Calculated properties

When ordered Sb2S0.5Se2.5 (No. 12) is calculated with EV93, the density of states within about 0.2 eV of the Fermi level is 0.108 states/eV per atom.

We ran vdW-DF2 on Zr2PtPd3Si4 (P-4m2) and found that its density of states within about 0.2 eV of the Fermi level is 0.478 states/eV per atom.

We ran r²SCAN+rVV10 on CdI2-type HfTe2 ([11-20] axis strained uniaxially by -1.6%) and found that its density of states within about 0.2 eV of the Fermi level is 0.189 states/eV per atom and its mean Fermi velocity is 4.032 10⁵ m/s.

When Sb3Te4 (No. 166) (4.5 GPa) is calculated with mBEEF, the density of states within about 0.2 eV of the Fermi level is 0.463 states/eV per atom.

When Au2BiSe (No. 166) is calculated with HISS, the density of states within about 0.2 eV of the Fermi level is 0.339 states/eV per atom and the mean Fermi velocity is 8.649 10⁵ m/s.

We ran SG4 on AlC2Hf4Se (No. 187) (+0.75% isotropic strain within the (0001) plane) and found that its density of states within about 0.2 eV of the Fermi level is 0.191 states/eV per atom, its energy relative to the unstrained cell is 1.855 meV/atom and its mean in-plane stress, positive in tension is 2.468 GPa.

When CsCl-type RuSi (No. 221) is calculated with HSE (remark: doubtful: the k-mesh, or the interpolation on it, may be too coarse), the density of states within about 0.2 eV of the Fermi level is 0.064 states/eV per atom.

When HfVSe2Te2 (P-3m1) is calculated with DFT-LDA (remark: doubtful), the density of states within about 0.2 eV of the Fermi level is 0.610 states/eV per atom.

We ran LAK on Sb3Al2P4As (R3m) and found that its density of states within about 0.2 eV of the Fermi level is 0.086 states/eV per atom.

When In2Pd6Sc (No. 189) is calculated with r²SCAN, the density of states within about 0.2 eV of the Fermi level is 0.388 states/eV per atom, the shear modulus (Hill average) is 36.29 GPa, the Young's modulus (Hill average) is 100.0 GPa, the elastic constant C11 is 213.5 GPa, the elastic constant C12 is 130.7 GPa and the elastic constant C13 is 103.2 GPa.

We ran GGA-PBEsol on BaPd2Sb2Sc (No. 164) and found that its density of states within about 0.2 eV of the Fermi level is 0.405 states/eV per atom.

When AgCa4N2Sn (No. 38) ([001] axis strained uniaxially by +2.4%) is calculated with GGA-PBEsol, the density of states within about 0.2 eV of the Fermi level is 0.301 states/eV per atom, the energy relative to the unstrained cell is 2.199 meV/atom and the uniaxial stress, positive in tension is 1.437 GPa.

When Cu2SnC2 (Imm2) is calculated with r²SCAN+rVV10, the density of states within about 0.2 eV of the Fermi level is 0.319 states/eV per atom.

When Fe2Ni3Pt (No. 123) (-0.8% isotropic strain within the (001) plane) is calculated with GGA-PBEsol, the density of states within about 0.2 eV of the Fermi level is 1.028 states/eV per atom, the spin polarisation near the Fermi level is -48.63 %, the largest spin moment on one atom is 2.639 μB, the energy relative to the unstrained cell is 1.274 meV/atom and the mean in-plane stress, positive in tension is -2.485 GPa.

When ordered Zr0.5Ti0.5Se2 (No. 10) is calculated with rev-vdW-DF2, the density of states within about 0.2 eV of the Fermi level is 0.224 states/eV per atom.

When Ta5W3 (Im-3m) is calculated with r²SCAN-L, the density of states within about 0.2 eV of the Fermi level is 0.949 states/eV per atom.

When eta2-AlCu (C2/m) (+2.25% biaxial strain in the (001) plane) is calculated with BLYP, the density of states within about 0.2 eV of the Fermi level is 0.227 states/eV per atom and the mean in-plane stress, positive in tension is 4.042 GPa.

We ran GGA-PBEsol on FeNi4Zn3 (P4/mmm) (+2% biaxial strain in the (001) plane) and found that its density of states within about 0.2 eV of the Fermi level is 0.537 states/eV per atom, its spin polarisation near the Fermi level is -37.31 %, its largest spin moment on one atom is 2.654 μB, its magnetocrystalline anisotropy (positive for an easy axis) is 0.002 meV/atom, its magnetocrystalline anisotropy per volume (positive for an easy axis) is 0.025 MJ/m³ and its orbital moment of the most magnetic element is 0.063 μB.

When B6Y (No. 221) (+2% isotropic strain within the (110) plane) is calculated with vdW-DF-cx, the density of states within about 0.2 eV of the Fermi level is 0.126 states/eV per atom.

When InRe5 (No. 65) is calculated with AM05, the density of states within about 0.2 eV of the Fermi level is 0.991 states/eV per atom.

When D022 VPt3 (I4/mmm) (-1.5% biaxial strain in the (100) plane) is calculated with r²SCAN, the density of states within about 0.2 eV of the Fermi level is 0.777 states/eV per atom, the mean Fermi velocity is 3.838 10⁵ m/s, the spin polarisation near the Fermi level is 44.74 %, the largest spin moment on one atom is 1.250 μB, the energy relative to the unstrained cell is 7.673 meV/atom and the mean in-plane stress, positive in tension is -5.543 GPa. In the lab, unstrained VPt3 (phase not stated) shows an ordered moment of 1 μB (for V, 1.7 K, atomically ordered).

When CdO (No. 225) (+2% biaxial strain parallel to (001), zero out-of-plane strain) is calculated with revTPSS, the density of states within about 0.2 eV of the Fermi level is 0.243 states/eV per atom, the mean Fermi velocity is 2.186 10⁵ m/s, the energy relative to the unstrained cell is 9.358 meV/atom and the mean in-plane stress, positive in tension is 5.644 GPa.

We ran DFT-LDA on S6TiW2 (No. 187) and found that its density of states within about 0.2 eV of the Fermi level is 0.190 states/eV per atom.

We ran HISS on Al2Rh5U (No. 139) and found that its density of states within about 0.2 eV of the Fermi level is 0.577 states/eV per atom.

We ran r²SCAN+SOC on C5TaV4 (No. 87) and found that its density of states within about 0.2 eV of the Fermi level is 0.538 states/eV per atom.

When Ni7Sn (No. 225) (3 GPa) is calculated with GGA-PBEsol, the density of states within about 0.2 eV of the Fermi level is 1.405 states/eV per atom, the spin polarisation near the Fermi level is -58.41 % and the largest spin moment on one atom is 0.530 μB.

When Au2Ga2Mg2Ti (No. 166) is calculated with SCAN+rVV10, the density of states within about 0.2 eV of the Fermi level is 0.482 states/eV per atom.

When Ru2V3 (No. 123) is calculated with GGA-PBEsol, the density of states within about 0.2 eV of the Fermi level is 1.121 states/eV per atom.

We ran SOGGA on Ni8Zn (No. 139) ([110] axis strained uniaxially by -2%) and found that its density of states within about 0.2 eV of the Fermi level is 1.568 states/eV per atom, its spin polarisation near the Fermi level is -69.24 % and its largest spin moment on one atom is 0.492 μB.

When GaLa2Te (No. 63) is calculated with DFT-LDA, the density of states within about 0.2 eV of the Fermi level is 0.807 states/eV per atom.

When Nb2VN3 (R32) (+0.8% uniaxial strain along [1-100]) is calculated with optB88-vdW, the density of states within about 0.2 eV of the Fermi level is 0.150 states/eV per atom.

When Ca2ScMoO6 (C2/m) is calculated with vdW-DF-cx, the density of states within about 0.2 eV of the Fermi level is 0.398 states/eV per atom.